1. Sc3FeRu2Si3 (Amm2): PBEsol+DMFT largest lasting magnetic moment of any d shell in the paramagnetic regime 0.384 Bohr magnetons, maximum equal-time d-shell moment 1.736 Bohr magnetons, quasi-particle mass in units of the bare band mass 1.398
2. Hf3Co4Si4 (Immm), neutral Si-on-Co antisite, 33-atom cell: PBEsol+DMFT largest lasting magnetic moment of any d shell in the paramagnetic regime 0.170 Bohr magnetons, maximum equal-time d-shell moment 1.389 Bohr magnetons
3. TaCo2Al (Fm-3m), Nb substituting for Al, 1 in 8: PBEsol+DMFT largest lasting magnetic moment of any d shell in the paramagnetic regime 0.665 Bohr magnetons, maximum equal-time d-shell moment 1.743 Bohr magnetons
4. VMgO3 (Cmcm, #63), P substitutional on O (P_O) (2-fold site), site fraction 1/18: PBEsol+DMFT largest lasting magnetic moment of any d shell in the paramagnetic regime 1.017 Bohr magnetons, maximum equal-time d-shell moment 1.592 Bohr magnetons
5. AlCoRh2 (110) surface (Fm-3m, #225), slab thickness = 6.3 Å: PBEsol+DMFT largest lasting magnetic moment of any d shell in the paramagnetic regime 1.882 Bohr magnetons, maximum equal-time d-shell moment 2.054 Bohr magnetons
6. Fe2Pt2PdNi (Cm): PBEsol+DMFT largest lasting magnetic moment of any d shell in the paramagnetic regime 2.744 Bohr magnetons, maximum equal-time d-shell moment 2.918 Bohr magnetons
7. Zr5CoSb3 (P63/mcm), Ir substituting for Co, 1 in 4: PBEsol+DMFT largest lasting magnetic moment of any d shell in the paramagnetic regime 0.297 Bohr magnetons, maximum equal-time d-shell moment 1.481 Bohr magnetons
8. IrMnSrP2 (100) surface (I-4m2, #119), slab thickness = 3.9 Å: PBEsol+DMFT largest lasting magnetic moment of any d shell in the paramagnetic regime 3.572 Bohr magnetons, maximum equal-time d-shell moment 3.708 Bohr magnetons